When CdPtNiPb [F-43m] is calculated with LDA, the enthalpy of formation is 0.03 eV per atom.
When TaNi2 [Fd-3m] is calculated with LDA, the enthalpy of formation is -0.27 eV per atom.
We ran r2SCAN on TaGaF₆ [Fm-3m] and found that its enthalpy of formation is -3.04 eV per atom.
When ordered BeMgSe₀.₅Te₁.₅ [R3m] is calculated with PBEsol, the enthalpy of formation is -0.64 eV per atom.
When EuNiGe3 [I4mm] is calculated with HSE06, the enthalpy of formation is -0.51 eV per atom.
We ran PET-OMat-S (machine-learned potential) on In₂B₂N₃As [Pmm2] and found that its enthalpy of formation is 0.06 eV per atom.
We ran r2SCAN on WGa₃ [Pmm2] and found that its enthalpy of formation is 0.15 eV per atom.
We ran PET-OMAD-S (machine-learned potential) on CaPdZnGa [R3m] and found that its enthalpy of formation is -0.53 eV per atom.
We ran HSE06 on MgScGe2 [P4/mmm] and found that its enthalpy of formation is -0.43 eV per atom.
We ran PET-OMat-S (machine-learned potential) on TaAu3 [P63/mmc] and found that its enthalpy of formation is 0.06 eV per atom.
When CaZrGa [P4/nmm] is calculated with WC, the enthalpy of formation is -0.31 eV per atom.
When Mg3Cd2HgS6 [P3m1] is calculated with PBEsol, the enthalpy of formation is -0.96 eV per atom.
We ran r2SCAN-L on RuCu₂Al [Pmmm] (remark: doubtful: it includes the strain energy of another functional's geometry) and found that its enthalpy of formation is -0.23 eV per atom.
When Nb₂Ga [I4/mmm] is calculated with WC, the enthalpy of formation is -0.22 eV per atom.
When Ca₄TaSbN₆ [C2] is calculated with PET-OMat-S+D3(BJ) (machine-learned potential), the enthalpy of formation is -1.02 eV per atom.
We ran MACE-MPA-0+D3(BJ) (machine-learned potential) on ordered Sr₀.₅Ca₀.₅Cd₂O₃ [C2] and found that its enthalpy of formation is -1.86 eV per atom.
We ran PBEsol on RuPt₂Ag [P4/mmm] and found that its enthalpy of formation is 0.02 eV per atom.
When MgGeBi₂ [I-42d] is calculated with HSE06, the enthalpy of formation is 0.04 eV per atom.
We ran r2SCAN on HfZr₄Cu [P4/mmm] and found that its enthalpy of formation is -0.03 eV per atom.
We ran optB86b-vdW on MgAu₂Al [P4/mmm] (remark: doubtful: it includes the strain energy of another functional's geometry) and found that its enthalpy of formation is -0.49 eV per atom.
We ran r2SCAN+D3(BJ) on NbPt₂S₃Se₃ [Cm] and found that its enthalpy of formation is -0.61 eV per atom.
We ran LDA on Ti4S5Te3 [P3m1] and found that its enthalpy of formation is -1.15 eV per atom.
When SnSiC [Cm] is calculated with RPA@r2SCAN, the enthalpy of formation is 0.54 eV per atom.
When BaPb₅Sr₂Ta₄O₁₈ [P-6] is calculated with r2SCAN, the enthalpy of formation is -2.55 eV per atom.
We ran r2SCAN-L on TiHfCAs [P-6m2] and found that its enthalpy of formation is -1.00 eV per atom.
When Ba₃Ta₂O₈ [R-3m] is calculated with MS-B86bl, the enthalpy of formation is -2.90 eV per atom.
We ran PET-MAD-S 1.6 (machine-learned potential) on Pd3Cu [P63/mmc] and found that its enthalpy of formation is -0.06 eV per atom.
When MgCdSnSeS₂ [Cm] is calculated with PET-OMat-S (machine-learned potential), the enthalpy of formation is -0.72 eV per atom.
We ran SCAN on HfWS₂Te₂ [P-6m2] (remark: doubtful: it includes the strain energy of another functional's geometry) and found that its enthalpy of formation is -0.79 eV per atom.
We ran r2SCAN on ordered Ge₀.₅Sn₀.₅S₀.₂₅Se₀.₇₅ [Pmm2] and found that its enthalpy of formation is -0.27 eV per atom.
When LiNbOsSn [F-43m] is calculated with MACE-MPA-0+D3(BJ) (machine-learned potential), the enthalpy of formation is -0.33 eV per atom.
When HfIr₂In [Fm-3m] is calculated with PBEsol, the enthalpy of formation is -0.58 eV per atom.